formula & space group & system & method & conduction-band effective mass [m_e] \\
\hline
ZrO2 & Pbcn & on the lattice of TiO2 & PW91 & 1.57 \\